First-principles data

| Crystal | Space group | Case | Functional | Remark | Isotropic HFCC of ²⁹Si [MHz] | A_dip(²⁹Si) (A∥ = A_iso + 2A_dip) [MHz] |
|---|---|---|---|---|---|---|
| Si | - | carbon in an interstitial position neighboring substitutional antimony, charge +2, spin 1/2, about Cs symmetry, nucleus: Si with 4 Si at 2.29 to 2.36 Å, 3.39 Å from the atom with the most spin, mean of 2 alike | PBEsol on HSE06 geometries | another electronic state than HSE06's; the isotropic part lacks core polarization | -18.1 | -1.12 |
| beta-Si₃N₄ | - | hydrogen in an interstitial position neighboring boron substituting for silicon, charge -1, spin 1/2, about C1 symmetry, nucleus: Si with 4 N at 1.73 to 1.76 Å, 2.57 Å from the atom with the most spin | r²SCAN on HSE06 geometries | this charge is never the stable one; the isotropic part lacks core polarization | -3.86 | -0.41 |
| 4H-SiC | P63mc | B on C's site next to interstitial O, 4H polytype, charge +2, spin 1/2, on the quasi-cubic site of C, about Cs symmetry, nucleus: Si with 3 C at 1.84 to 1.86 Å and 1 B at 1.96 Å, 1.96 Å from the atom with the most spin, mean of 2 alike | PBEsol on HSE06 geometries | the isotropic part lacks core polarization | -21.3 | -16.2 |
| zinc-blende SiGe | - | hydrogen in an interstitial position neighboring a silicon monovacancy, an ordered alloy, charge -2, spin 1/2, about Cs symmetry, nucleus: Si with 4 Ge at 2.40 to 2.43 Å, 4.47 Å from the atom with the most spin, mean of 2 alike | PBEsol on HSE06 geometries | rough, as it's sensitive to the k-mesh; the isotropic part lacks core polarization | -6.19 | -1.67 |
| α-quartz SiO2 | P3221 | Al on Si's site next to F on O's site, charge +1, spin 1/2, about C1 symmetry, nucleus: Si with 4 O at 1.59 to 1.65 Å, 1.65 Å from the atom with the most spin | r²SCAN on HSE06 geometries | HSE06, which gave the structure, may spread the hole too far; the isotropic part lacks core polarization | 19.5 | -0.23 |